Calculated properties

ωB97M-V//r²SCAN+rVV10 gives the ligand transfer O* + Hacnac → O-H* + acnac* (acnac = 4-iminopent-2-en-2-olate), which hands acnac to a top Al atom (originally bonded to 3 O) on bare amorphous Al2O3 (1.11 nm² cell) (remark: not checked against measurements; one patch of a glass that a learned potential made) an E_ads before reaction (negative = bound) of -2.18 eV, an energy of reaction, separated reactants to product of -2.50 eV and an energy change of reaction from isolated reactants to product, with the surface in its lowest-energy structure found of -2.87 eV.
rev-vdW-DF2 predicts that RhO(hfac) adsorbed on Rh(100) (hfac: hexafluoroacetylacetonate) has a r_max(C–F), adsorbate-internal bonds of 1.36 Å.
RPBE + dilute-defect thermodynamics gives one extra Si atom in CoSi (No. 198) (kick-out configuration on an Co site) (remark: not checked against measurements; may not be converged with the cell's size) a low-temperature effective formation energy at exact stoichiometry of 5.92 eV.
HSE06 at r²SCAN's lattice gives interstitial Be next to a substitutional B impurity at the Ga site (Beᵢ–B_{Ga}) in wurtzite GaN (charge 0, C1 but nearly Cs symmetry, local vibrational mode: the 3rd highest of 13) a harmonic frequency of 940 cm^-1.
BEEF-vdW on rescaled rev-vdW-DF2 geometries gives inward transport of atomic boron at the PtSi (011) facet terminated by silicon (b < a < c, 1.3 B/nm², surface to ≤ 2.37 Å subsurface, most stable sites) (remark: not checked against measurements; metastable, as a structure with a displaced host atom lies lower; a lower route may have been missed; a lower minimum on the outer side makes the barrier from there higher; the saddle leads to a state with a displaced host atom) an energy barrier for the entire pathway, neglecting zero-point vibrational energy of 1.17 eV.
rev-vdW-DF2 predicts that the band of the O-H stretch of hydrogen-bonded OH bonded to Hf and two La (one mode per cell) at the reacting site before the step O-HfCl3* + H2O → O-HfCl2(OH)* + HCl (earlier: HfCl4 binds at O-H and loses Cl as HCl) on hydroxyl-covered (0001) facet of hexagonal-phase La₂O₃ (10.0 OH/nm²) (supercell cross-section 1.2 nm²) (remark: not checked against measurements; one of several forms of this termination) has an infrared intensity per cell for polarization perpendicular to the surface of 0.3 km/mol.
HISS gives an O vacancy near the interface of Al2O3 on In-terminated InP(001) (4.6 Å into the amorphous Al2O3 from interface 1, the upper cation-terminated (001) face of InP against Al2O3, at a site bonded to 3 Al) (remark: one site in one model; one charge is only metastable; a charge may be bound only by the small cell; the same calculation in HSE06 missed its lab check) a thermodynamic charge transition level ε(+1/0) referenced to the InP valence band maximum of 3.07 eV.
r²SCAN+rVV10 gives the band of the Hf-O stretch of OH bonded to Hf (mixed with the bend of OH bonded to Hf and Si; the 2nd highest in wavenumber of 3 such; one mode per cell) at the reacting site after the step O-Hf(C5H5)(OH)2* + H2O → O-Hf(OH)3* + CpH (earlier: HfCp(NMe2)3 binds at O-H and loses NMe2 as HNMe2, then H2O replaces the grafted group's NMe2 with OH, releasing HNMe2 (twice)) on α-cristobalite SiO₂(101) with a single-silanol density of 4.9 nm⁻² (supercell cross-section 1.6 nm²) (remark: such values missed their lab check in r2SCAN+rVV10; the product may have lower forms; less sure, as it couples to atoms that were held) a harmonic vibrational frequency of 619 cm^-1 and a harmonic frequency ω of the deuterated analog (D for H) of 605 cm^-1.
r²SCAN molecular dynamics gives the recoil ejection of Mo from the surface of F-modified Mo(100) (5.1 F nm⁻² added to the bare surface) (Mo launched straight out along the surface normal, E_recoil = 7.082 eV, 9×Mo-Mo + 1×Mo-F bonds, 1.48 Å under the highest atom, A = 0.79 nm², T = 0 K, one run) an upward displacement of the Mo atom at 15.25 fs of 0.55 Å, an upward displacement of the Mo atom at 32.52 fs of 1.06 Å, an upward displacement of the Mo atom at 51.16 fs of 1.53 Å, an upward displacement of the Mo atom at 74.04 fs of 2.03 Å, an upward displacement of the Mo atom at 103.46 fs of 2.55 Å and an upward displacement of the Mo atom at 136.15 fs of 3.02 Å.
HSE06 on r²SCAN geometries gives an O atom (bonded to 2 In and 1 Ga; 3.26 Å from the defect) at an O vacancy (charge 0; the missing O was bonded to 2 In and 2 Ga; nearest metals Ga at 1.6 Å, Ga at 1.7 Å, In at 2.6 Å, In at 2.8 Å and Ga at 3.4 Å) in amorphous In-Ga-O with In:Ga = 2:1 (remark: such values missed their lab check; a learned potential made the glass; includes a lasting rearrangement of the glass) a nuclear quadrupole coupling constant C_Q of ¹⁷O of 6.20 MHz.
binary-encounter-Bethe (BEB) theory on G0W0 levels//ωB97X-D3(BJ) gives gaseous SnClI2 (name: chlorodiiodotin) (remark: this method missed its lab check) a peak value of the total electron ionisation cross-section Q_ion of 18.6 Å².
r²SCAN+rVV10 predicts that the reaction Se-Se + H2O → Se-OH + H-Se of one molecule with one Se-Se bond in non-crystalline As₂Se₃ (at one 2.36 Å bond picked as typical, with the attacked Se bonded to 1 Se and 1 As, and the leaving Se to 1 Se and 1 As at an angle of 108° to the bond, with the molecule beside it, before it reacts) (remark: a learned potential made the glass) has an interatomic distance between the attacked and leaving selenium atoms of 2.37 Å, a d(Se–O) between the attacked atom and the O from the molecule of 3.07 Å, an internuclear distance r from the transferred H to the O of the attacking molecule of 0.97 Å and a distance of the transferred hydrogen atom from the leaving selenium atom of 3.90 Å.
rev-vdW-DF2 gives the reaction Ni(CH3CH(CH2)NC(CH3)NCH(CH3)CH3)* → Ni* + CH3CH(CH2)NC(CH3)NCH(CH3)CH3* on Ni/Si-terminated NiSi(010) (axes b < a < c) (remark: the barrier may be too low, as DFT didn't follow the whole path) a d(Ni–N) at the transition state for the bond being cleaved of 2.59 Å, an imaginary frequency of the transition state (magnitude, rigid slab) of 52 cm^-1, a net adsorbate charge at the transition state from Bader analysis of -1.48 e and a ZPE(TS) − ZPE(reactant state) of -0.01 eV.
rev-vdW-DF2 gives atomic H adsorbed on Ru(10-15) precovered with 11.8 H per nm² (1.69 nm² cell) a shortest adsorbate-to-substrate H–Ru bond distance of 1.72 Å.
ωB97M-V//ωB97X-D3(BJ) predicts that the vapor-phase conversion of WOF₄ and BCl₃ into WOClF₃ and BCl₂F by exchange of ligands (remark: not checked against measurements) has a singlet TS enthalpy at 298 K with respect to the isolated reactants (step 1 of 2) of -1.9 kJ mol⁻¹.
rev-vdW-DF2 predicts that SiH₃SiH₂SiH₂ on the Si-terminated (112) surface of tetragonal WSi₂ bearing 9.6 CO species per nm² (cell cross-section 1.24 nm^2) (remark: the surface itself rearranges; the layer rearranges into a lower form than its reference; the layer has a lower arrangement that the search missed; the search may have missed a lower arrangement of the layer; may include a further rebuilding of the surface; the layer is metastable) has a nearest-neighbor distance from adsorbate Si to surface Si of 2.37 Å, a r_max(Si–H), adsorbate-internal bonds of 1.50 Å and a longest Si-Si bond length in the adsorbate of 2.36 Å.
DFT-r2SCAN gives InAs (No. 216) ([112̄] shear on (111) at fixed hydrostatic p = 8 GPa, other σ_ij relaxed, σ and ε taken with respect to the unsheared state at p) an enthalpy per atom relative to the unsheared state at a shear strain of 1.4% of 0.3 meV atom⁻¹, an enthalpy per atom relative to the unsheared state at a shear strain of 3.5% of 1.9 meV atom⁻¹, an enthalpy per atom relative to the unsheared state at a shear strain of 7% of 7.2 meV atom⁻¹, an enthalpy per atom relative to the unsheared state at a shear strain of 10.5% of 15.4 meV atom⁻¹, an enthalpy per atom relative to the unsheared state at a shear strain of 14% of 25.7 meV atom⁻¹ and an enthalpy per atom relative to the unsheared state at a shear strain of 17.5% of 37.6 meV atom⁻¹.
PBE0-D3(BJ) on a saddle from the learned potential OrbMol-v2 gives the gas-phase oxidative addition TaHCp2 + PH3 → TaH2(PH2)Cp2 (remark: not checked against measurements; DFT didn't confirm this saddle; strong spin-orbit coupling is left out) a triplet transition-state electronic energy versus separated reactants of 144.4 kJ mol⁻¹.
TASK on r²SCAN+rVV10 geometries gives (001)-oriented polar orthorhombic Hf₀.₅Zr₀.₅O₂ (space group Pca2_1) between short-circuited (110)-oriented rhodium electrodes (thickness = 8 cation planes, ordered alloy configuration, misfit strain applied to the fcc Rh electrodes, abrupt interfaces and a single domain assumed, polarization w.r.t. nonpolar cubic fluorite) (remark: the same calculation in r2SCAN+rVV10 missed its lab check; includes any change in the interface's bonding) a ΔΦ_B for electrons (P away from electrode − P toward electrode) of -0.43 eV.
HSE06 (relaxed in HSE06) gives the O-site F dopant in amorphous InGaZnO (In/Ga/Zn = 4/2/3) (O site with d(O–Ga) = 1.85 Å and d(O–In) = 2.09, 2.14 Å in the defect-free cell) (remark: a learned potential made the glass; not checked against measurements; one site in one model) a Fermi level, counted upwards from the conduction band minimum, at which the ion takes two electrons and parts into a neutral O vacancy and a distant ion (charge +1) of 0.80 eV.
CCSD(T) with measured sublimation enthalpies and rev-vdW-DF2's formation energy of the solid gives the overall reaction TiI₄ (g) + 2SiHCl₃ (g) + 4H₂ (g) → TiSi₂ (s) + 6HCl (g) + 4HI (g) a ΔH_298K for the reaction of 6.55 eV.
DFT-HSE06 gives Cu on Si's site in Si2N2O (Cmc21) (net spin 1 μB at charge -2 and 0 μB at charge -3) (remark: such values missed their lab check) a free-to-bound emission linewidth at 0 K (hole capture in charge state -3) of 0.54 eV.
HISS predicts that an N vacancy with added H and F near the interface of Al2O3 on GaN(0001) (1.5 Å into the GaN from interface 1, the Ga face, (0001), of GaN against Al2O3) (remark: one site in one model; the defect moves or rebonds away from this site; includes a wider rearrangement of the stack; its depth differs with its charge; not checked against measurements) has a ΔE of passivation with H₂ and F₂ molecular references at E_F = E_midgap(GaN), negative = exothermic of -3.49 eV and a passivation reaction energy (negative if exothermic) from HF (Fermi level at mid-gap of GaN) of -0.45 eV.
TASK on r²SCAN geometries predicts that Zr-substituted GaAs (F-43m, 1.56% Zr occupancy on the Ga site, 3.4×10²⁰ cm⁻³) (neutral dopants arranged periodically, fixed undoped r2SCAN cell, without spin-orbit interaction) (remark: the same calculation in HSE06 missed its lab check) has a calculated doping-induced change in the separation of the host-like conduction and valence band edges of 0.065 eV.